First-principles data

DFT (r2SCAN) gives Ir7Ti (space group Fm-3m) a bulk modulus B of 348 GPa.
r2SCAN+rVV10 predicts that PtY8CaTe8 (space group R-3) has a bulk modulus B of 55 GPa.
DFT (r2SCAN) predicts that CaY2ScAl3HfO12 (space group Ibca) has a bulk modulus B of 161 GPa.
r2SCAN+U+rVV10 gives MnCrHfO7 (space group P-31c) a bulk modulus B of 61 GPa.
r2SCAN+rVV10 gives Co2MoHfSi2 (space group Pmn21) a bulk modulus B of 232 GPa.
r2SCAN+rVV10 predicts that Be6Mg2Te7Se (space group P-4m2) has a bulk modulus B of 56 GPa.
r2SCAN+rVV10 predicts that BiPb2KSe4 (space group C2/m) has a bulk modulus B of 37 GPa.
DFT (r2SCAN) gives FeSi22O48P (space group P1) a bulk modulus B of 39 GPa.